With DFT (PBEsol), we obtain for ScNiSn (space group P6$_3$mc, #186) a room-temperature resistivity of 42.5 μΩ cm.